Computed values

Calculations on a C atom (bonded to H and 2 O) of intact adsorbed HCOOH on amine-functionalized monoclinic HfO₂(001) bearing 3.8 bridging NH₂ and 3.8 bridging OH groups per square nanometer (surface concentration Γ = 0.95 nm⁻²) with r²SCAN+rVV10 (remark: the surface is metastable, as it has a lower form; at best metastable, as a reacted form is lower) yield a bond length d(C-H) of 1.09 angstrom, a shortest C–O bond length of 1.22 angstrom, a length of the longest carbon–oxygen bond of 1.30 angstrom and a height above the topmost non-hydrogen atom of the adsorbate-free surface of 1.8 angstrom.

Calculations on the B_Mg–B_Mg center in rock-salt magnesia (charge +2, Ci symmetry, local vibrational mode: the 2nd highest of 8, shared by the defect's B and B) with HSE06 at r²SCAN's lattice (remark: its lab check passed, but had no case like this) yield a harm. freq. of 1242 cm⁻¹.